Calculated properties

With HSE06, we obtain for a neutral interstitial He atom (Heᵢ) in monoclinic BiLuO₄ in C2/c (24-atom cell, from the pure elements) a defect formation energy of 0.96 eV.
Calculations on a neutral Ga vacancy defect (VGa) in rhombohedral GaCu₂RuSc₄ in R3̄m (32-atom cell, from the pure elements) with SevenNet-0 (machine-learned potential) yield a defect formation energy of 1.79 eV.
With PBEsol, we obtain for a neutral O interstitial in HfZrTaS6 in P312 (27-atom cell, from the pure elements) (remark: doubtful: it includes the strain energy of another functional's geometry) a defect formation energy of -1.55 eV.
Calculations on a neutral Si vacancy defect (VSi) (site 10 of 12) in monoclinic GeSi₃ in Pm (32-atom cell, Ge-rich) with r2SCAN (remark: doubtful: it includes the strain energy of another functional's geometry) yield a defect formation energy of 2.93 eV.
With MACE-MPA-0 (machine-learned potential), we obtain for a neutral O vacancy defect (VO) (site 2 of 5) in monoclinic Mg₂AsPO₇ in Cm (55-atom cell, from the pure elements) a defect formation energy of 3.03 eV.
Calculations on neutral antisite Rh on the Ta sublattice (RhTa) in tetragonal NiRh₂Ta in P4/mmm (32-atom cell, from the pure elements) with MACE-MPA-0 (machine-learned potential) yield a defect formation energy of 2.85 eV.
Calculations on a neutral Hf-on-Zr antisite (site 1 of 2) in Hf2Zr2Se5Te3 in P3m1 (36-atom cell, from the pure elements) with r2SCAN+D3(BJ) yield a defect formation energy of 0.14 eV.
Calculations on a neutral Ir vacancy defect (VIr) (site 2 of 3) in orthorhombic PtIr₅Mo₂ in Amm2 (32-atom cell, from the pure elements) with r2SCAN+SOC yield a defect formation energy of 1.88 eV.
With PBEsol, we obtain for neutral antisite S on the Te sublattice (STe) (site 3 of 5) in trigonal Cd₅MgSTe₅ in P3m1 (36-atom cell, from the pure elements) a defect formation energy of -0.41 eV.
Calculations on a neutral Ti interstitial in Ti3Bi in C2 (32-atom cell, Ti-rich) with PBEsol yield a defect formation energy of 1.40 eV.
Calculations on a neutral Mo vacancy defect (VMo) in cubic Cr₄MoHf in F4̄3m (24-atom cell, from the pure elements) with AM05 (remark: doubtful: it includes the strain energy of another functional's geometry) yield a defect formation energy of 4.56 eV.
With PBEsol, we obtain for a neutral N vacancy (site 3 of 4) in Hf3Zr3Nb2N8 in C2/m (48-atom cell, from the pure elements) (remark: doubtful: it relaxed to a cell whose proportions differ from the given one's by over 8%) a defect formation energy of 3.51 eV.
With MACE-MPA-0 (machine-learned potential), we obtain for a neutral Ga vacancy (site 4 of 7) in Ga7NP2As4 in P1 (28-atom cell, from the pure elements) a defect formation energy of 2.60 eV.
Calculations on a neutral Ga-on-Ge antisite in LaRh2GaGe in I4mm (25-atom cell, from the pure elements) with r2SCAN+SOC (remark: doubtful: it includes the strain energy of another functional's geometry) yield a defect formation energy of 0.24 eV.
Calculations on a neutral N vacancy defect (VN) (site 2 of 8) in triclinic Nb₅Ta₂HfN₈ in P1 (32-atom cell, from the pure elements) with r2SCAN yield a defect formation energy of 3.02 eV.
Calculations on a neutral O vacancy (site 1 of 2) in Zr8CO3 in C2/m (36-atom cell, from the pure elements) with HSE06 (remark: doubtful: it includes the strain energy of another functional's geometry) yield a defect formation energy of 5.42 eV.